DFT results

gaseous IrCl(OH), name: chloro(hydroxo)iridium
functional: ωB97M-V without VV10//ωB97X-D3(BJ)
remark: not checked against measurements
electronic contribution to the mean static polarizability: 8.71 Å3

Al$_2$Cu (I4/mcm), argon diffusing interstitially, highest-lying saddle configuration for diffusion in 3D, argon neighboured by 4 Al and 2 Cu, host aluminum dislodged from lattice sites
functional: DFT (r2SCAN)
lower vibrational energy ħω of Ar perpendicular to the migration path (host atoms fixed): 27 meV
higher Ar vibrational frequency ħω normal to the jump path in a rigid host lattice: 29 meV

BSG dielectric containing four boron atoms per 15 silicon atoms (represented by Si$_{30}$B$_8$O$_{72}$), reaction B-O + NH3 → B-NH2 + H-O of one molecule with one B-O bond, for cleavage of one typical 1.36 Å bond between the B under attack (bound to 3 O) and the departing O (bound to 1 B and 1 Si, bond angle 145°)
functional: transition-state theory on r²SCAN+rVV10
remark: not checked against measurements; the glass is a bond-switching model; other bonds change too; may be several orders of magnitude too high; no tunnelling or back reaction
decadic logarithm of the rate in s⁻¹, normalised per bond, with the dissolved molecules in equilibrium with 1 bar of gas at 25 °C: -15.2

the aqueous equilibrium [Zr(OH)2(H2O)6]²⁺ + C3H4O4 ⇌ [Zr(C3H3O4)(OH)(H2O)5]²⁺ + 2 H2O, ligand, in any protonation state: malonate
functional: r²SCAN-D4/SMD//B3LYP-D4 with no outer waters
remark: not checked against measurements, and ωB97M-V/SMD's mean absolute error on binding constants is 8.1 log units
log10(K$_{eq}$) at T = 25 °C: 4.2

(10$\bar{1}$0) 180° domain wall in wurtzite Al$_{0.574}$Zn$_{0.213}$Ti$_{0.213}$N, IDB* (zigzag) domain wall, one random supercell of 216 sites, no configurational averaging
functional: HSE06 on r²SCAN+rVV10 geometries
remark: not checked against measurements
domain wall energy density: 199 mJ/m²

self-trapped hole center in the peroxide configuration (q = +2) in amorphous In-Ga-Zn oxide (3:1:1 cation ratio), Fermi level at the conduction band minimum, against the perfect film
functional: hybrid DFT (HSE06)
remark: a learned potential made the glass; not checked against measurements, and a related check on crystals missed
standard deviation over sites at the top of the valence band of the formation energy (charge +2): 0.32 eV

single Ru adatom on Cu(100) with 0.25 ML Mg substituted into the top layer
functional: transition-state theory on PBEsol with r²SCAN+rVV10's prefactor
remark: not checked against measurements; the adatom is metastable, as it's lower once it enters or rearranges the surface; the added element's arrangement is assumed
jump rate per path along the easiest diffusion direction at 25 °C: 0.00088 s⁻¹
jump rate per path along the easiest diffusion direction at 100 °C: 1.3 s⁻¹
jump rate per path along the easiest diffusion direction at 250 °C: 5100 s⁻¹
jump rate per path along the easiest diffusion direction at 400 °C: 510000 s⁻¹

zinc blende AlP (F$\bar{4}$3m), B$_{i}$
functional: DFT (r2SCAN)
remark: this charge state isn't settled
QTAIM charge of the B atom with the defect in the -1 charge state: -1.31 e

H interstitial solute at the Sigma 5 (210) symmetric tilt grain boundary with tilt axis [001] in CsCl-type RuAl, solute concentration at the boundary of 1 atom/1.19 nm²
functional: RPBE
remark: not checked against measurements
Rice-Wang strengthening energy per solute atom (positive = strengthening, negative = embrittling), solute in its most stable site on either fracture surface: -0.73 eV

Pt/1H-MoS$_2$ free-standing monolayer with two adjacent top-face S monovacancies (one Pt atom)
functional: HSE06+rVV10 on r²SCAN+rVV10 geometries
remark: not checked against measurements
penetration barrier from above, relative to the landing site: 4.03 eV
permeation barrier through the sheet from the lower side, relative to the adsorption site where the atom lands: 1.21 eV

reaction between NH$_2$OH and Zn(OH)(OZn(OH)(H$_2$O)$_2$)(H$_2$O)$_2$ in water yielding Zn(OH)(ONH$_2$)(H$_2$O)$_2$ and Zn(OH)$_2$(H$_2$O)$_2$, 1 M undissociated species in pure water, implicit solvent only
functional: r²SCAN-D4/SMD//B3LYP-D4
remark: checked against only a few measurements
Gibbs free energy change for the reaction at 25 °C: 52.3 kJ mol⁻¹

F-doped silicon oxide (SiOF) with 7 at.% F (amorphous Si$_{36}$F$_8$O$_{68}$ model), one HCl molecule, saddle point at a single cell's diffusion bottleneck, in an Si7O7 ring, centered 2.02 Å from the closest atom of the guest-free glass, closest contact d(H–O) = 1.80 Å
functional: r²SCAN+rVV10
remark: the glass is a bond-switching model
net molecular charge (Bader): -0.01 e
intramolecular bond length: 1.291 Å
displacement of the most displaced atom of the amorphous host: 0.78 Å
strain energy E$_{strain}$ of the host glass: 0.56 eV

B2 AlNi (Pm$\bar{3}$m), Ti$_{Al}$
functional: DFT (r2SCAN)
remark: not checked against measurements
elastic dipole P, with P$_{ij}$ = P δ$_{ij}$ (positive for expansion of the host): 3.7 eV

gas-phase dissociative electron attachment e⁻ + GeHEt → GeH⁻ + C2H5
functional: CCSD(T)//ωB97X-D3(BJ)
remark: not checked against measurements
thermodynamic energy threshold E$_{thr}$ at 0 K: 1.39 eV

rutile-based superlattice of TiO$_2$ and HfO$_2$ layered parallel to the (110) plane, repeat unit of 1 + 1 cation layers, cell fully relaxed in Pm symmetry
functional: HSE06 on r²SCAN+rVV10 geometries
remark: not checked against measurements
computed electronic band gap: 4.0 eV

Si0.5Ge0.5(100)-(2×1), with one H on each dimer atom, then modified (added HF: 2.4 per nm²), recoil ejection of GeH2 from the surface, kick along the outward normal to the group GeH2 as a whole, which has 1 Ge-Si and 1 Ge-Ge bonds to the surface and whose Ge lies 2.98 Å below the highest atom, 1.22 nm² cell at 0 K
functional: r²SCAN molecular dynamics
remark: not checked against measurements
residual outward E$_{trans}$ of escaped GeH$_2$ (est., E$_{recoil}$ = 5.64 eV): 0.05 eV
residual outward E$_{trans}$ of escaped GeH$_2$ (est., E$_{recoil}$ = 5.95 eV): 0.40 eV
residual outward E$_{trans}$ of escaped GeH$_2$ (est., E$_{recoil}$ = 6.484 eV): 0.91 eV

gas-phase ligand exchange Ru(C2H5)Cp(CO)2 + AlH3 → RuH(C2H5)(CO)2 + AlH2Cp
functional: transition-state theory with Eckart tunneling on ωB97M-V//ωB97X-D3(BJ)
remark: not checked against measurements
log10(k$_∞$/k$_{coll}$) at 100 °C: -12.2
log10(k$_∞$/k$_{coll}$) at 200 °C: -10.3
log10(k$_∞$/k$_{coll}$) at 300 °C: -9.3
log10(k$_∞$/k$_{coll}$) at 400 °C: -8.6

theta-Al$_2$O$_3$, V$_{O}$-V$_{O}$ pair, lowest-energy configuration for each charge state
functional: hybrid DFT (HSE06)
remark: the supercell may bias an open shell's anisotropy; not checked against measurements
formation energy relative to the unstrained crystal at -1.5% hydrostatic volume strain, charge -1, Fermi energy at the valence band edge: -33 meV
formation energy relative to the unstrained crystal at +1.5% hydrostatic volume strain, charge -1, Fermi energy at the valence band edge: 18 meV
change in defect formation energy at -2% biaxial strain in the (001) plane for charge state -1, with the Fermi level at the VBM: -92 meV
change in defect formation energy at +2% biaxial strain in the (001) plane for charge state -1, with the Fermi level at the VBM: 15 meV
strain-induced shift in formation energy for charge state q = -1 with E$_F$ at the valence band maximum, uniaxial stress along [100], ε = -1%: 6 meV
strain-induced shift in formation energy for charge state q = -1 with E$_F$ at the valence band maximum, uniaxial stress along [100], ε = +1%: -12 meV

4H-SiC (P6$_3$mc), O$_{C}$, 4H polytype, charge +1, spin 1/2, on the hexagonal site of C, about Cs symmetry, nucleus: Si with 4 C at 1.87 to 1.89 Å, 2.89 Å from the atom with the most spin
functional: r²SCAN on HSE06 geometries
remark: the isotropic part lacks core polarization
²⁹Si Fermi contact term: -23.5 MHz
anisotropic part b of the silicon-29 hyperfine interaction (where A∥ = a + 2b): -2.08 MHz

the Σ43 (335)[1-10] symmetric tilt grain boundary in fcc Ir
functional: DFT-PBEsol
remark: not checked against measurements; may depend on the cell's size
work of separation per unit area: 4.66 J m-2

an isolated pair of neutral Ar and Cs atoms, lowest electronic state found, positive if the Cs end is positive
functional: scalar-relativistic r²SCAN
dipole moment function μ(R) at R = 0.6 Å: -2.49 D
dipole moment function μ(R) at R = 0.7 Å: -0.27 D
dipole moment function μ(R) at R = 0.8 Å: 1.08 D
dipole moment function μ(R) at R = 0.9 Å: 0.02 D
dipole moment function μ(R) at R = 1 Å: -0.10 D
dipole moment function μ(R) at R = 1.1 Å: 0.88 D

surface reaction Rh(CH$_2$CHCH$_2$)(CO)$_2$(a) → Rh(CH$_2$CHCH$_2$)(CO)(a) + CO(a) on Si-terminated MnP-structured RhSi(011) (axes b < a < c)
functional: rev-vdW-DF2
remark: this method missed its lab check
E$_a$ from the adsorbed reactant: 0.50 eV
transition-state energy relative to the gas-phase reactant: -2.33 eV

anion dissociation (SnH$_2$(NH$_2$)⁻ → SnH(NH$_2$) + H⁻, gas phase)
functional: ωB97M-V//ωB97X-D3(BJ)
remark: not checked against measurements
ΔE of dissociation at 0 K: 2.49 eV

BN (F$\bar{4}$3m), Mg$_{i}$
functional: hybrid DFT (HSE06)
remark: a lower state may be missing; this method missed its lab check on levels
emission linewidth at 300 K for hole capture by the +1 charge state: 0.82 eV

gaseous FeO, name: iron monoxide
functional: ωB97X-D3(BJ)
zero-point vibrational energy: 0.059 eV
harmonic wavenumber (ω$_e$): 946 cm^-1

a-SiO$_2$ after densification, one Xe atom, min.-energy site, 1 cell, d(center–nearest atom) = 2.95 Å in pristine glass, min. contact d(Xe···O) = 3.15 Å
functional: r²SCAN on r²SCAN+rVV10 geometries
remark: not checked against measurements; the glass is a bond-switching model
solution energy (relative to the free gas, negative if bound): 0.40 eV

(100) silicon with a 2×1 dimer reconstruction and every dimer atom singly H-terminated, etch step (*O)2(*SiH)SiH + HCl(g) → (*O)(*SiH)SiHCl + *OH (HCl breaking the Si-O back bond; O inserted in two of its back bonds), cell area 1.18 nm²
functional: HSE06-D3(BJ)//r²SCAN+rVV10 with a CCSD(T) cluster correction
remark: r2SCAN+rVV10 missed its lab check on barriers
activation energy E$_a$ with respect to the adsorbed reactant state: 0.80 eV
relative TS energy (separated reactants = 0): 0.53 eV
reverse barrier: 0.53 eV
effective barrier (largest energy rise from an earlier to a later state along the pathway): 0.80 eV

gaseous LaFCl2, name: dichlorofluorolanthanum
functional: binary-encounter-Bethe (BEB) theory on Hartree-Fock orbitals with an ωB97M-V threshold
remark: not checked against measurements; Hartree-Fock's electronic state may differ from DFT's
total electron ionization (EI) cross-section maximum: 11.8 Å²
energy of the electron-impact ionisation cross-section maximum: 76 eV

an O vacancy in amorphous In-Zn oxide (In:Zn = 2:1)
functional: DD-PBE0
remark: a learned potential made the glass; not checked against measurements; only 7 of 32 sites gave a value; in r2SCAN it would probably ionise first at most sites; a larger cell would probably lower r2SCAN's barrier at most sites
σ(E$_m$,min) over sites, single vacancy hop, q = 0: 0.57 eV

Si-site-doped SiGe (F-43m) with 8.7×10²⁰ In atoms per cm³ (3.7% of that sublattice), ordered alloy host at its undoped r2SCAN lattice constants, with a periodic neutral impurity array
functional: DFT (r2SCAN)
remark: not checked against measurements
mean Δa/a$_0$ (free cell): 0.355 %
ratio of linear lattice strain to dopant concentration, ε/N: 4.09 Å3
computed E$_g$(strained) − E$_g$(unstrained) for the dopant-induced lattice strain alone: 0.016 eV

cleavage of the Si–N bond by aqueous OH⁻ in the Si(NH$_2$)$_3$-NHCH$_3$ cluster model of SiCN, 3 extra explicit H2O, [etchant] = 1 M, associative pathway
functional: r²SCAN-D4/SMD//B3LYP-D4
remark: this method missed its lab check; in ωB97M-V/SMD it lies below a neighboring minimum, so is no barrier from that side
ΔG(separated reactants → TS2) at 25 °C (H transfer): 30.5 kJ mol⁻¹
Gibbs energy ΔG of the Si–N bond-breaking transition state TS3 at 25 °C referenced to infinitely separated reactants: 16.6 kJ mol⁻¹

splitting of CH$_3$NH$_2$* into co-products CH$_3$* and NH$_2$* on the (110) face of tungsten
functional: optB88-vdW//rev-vdW-DF2
remark: not checked against measurements
reaction energy relative to isolated adsorbed species, without coadsorbate interactions: -1.15 eV